BaIrNiZn (space group R3m)
functional: r²SCAN+rVV10
theoretical energy band gap: 0.00 eV